Within r2SCAN, NaAgMgF4 [Imma, no. 74] is found to have an E(VB) − E(VB−1) of 0.08 eV.

Within r²SCAN+rVV10, Fr2YCuBr6 [Fm-3m, no. 225] is found to have an E(VB) − E(VB−1) of 0.00 eV.

Within r²SCAN+rVV10, CsY5S8 [C2/m, no. 12] is found to have an E(VB) − E(VB−1) of 0.00 eV.

BaMgGe [P213, no. 198] was studied in r2SCAN, where its E(VB) − E(VB−1) equals 0.00 eV.

AcH2I [P-3m1] was studied in r²SCAN+rVV10, where its E(VB) − E(VB−1) equals 0.33 eV.

Within r²SCAN+rVV10, K2ZrS4 [Pbca, no. 61] is found to have an E(VB) − E(VB−1) of 0.00 eV.

Within r²SCAN+rVV10, rock-salt SrS [Fm-3m] is found to have an E(VB) − E(VB−1) of 0.00 eV.

Within r²SCAN+rVV10, C8H20BiCuI5N [P-1] is found to have an E(VB) − E(VB−1) of 0.08 eV.

LiBiGe2O6 [C2/c, no. 15] was studied in r2SCAN, where its E(VB) − E(VB−1) equals 0.08 eV.

Within r2SCAN, Zn2Ti3O8 [R-3m] is found to have an E(VB) − E(VB−1) of 0.17 eV.

Within r²SCAN+rVV10, RbK3Ag2Sb2 [Pm, no. 6] is found to have an E(VB) − E(VB−1) of 0.25 eV.

Tl2Ge2Se5 [C2/c, no. 15] was studied in r²SCAN+rVV10, where its E(VB) − E(VB−1) equals 0.03 eV.